Simulation summary

compound & case & theory & remark & ¹⁷O NMR quadrupolar coupling parameter C_Q [MHz] & electric-field-gradient (EFG) asymmetry η \\
\hline
a-InGaO (In:Ga = 1:2) & O atom (bonded to 1 In and 2 Ga at 1.85 to 2.13 Å) (the highest in coupling of 3 such), sample 8, generated by quenching, no defect introduced & r2SCAN & such values missed their lab check; a learned potential made the glass & 5.98 & 0.39 \\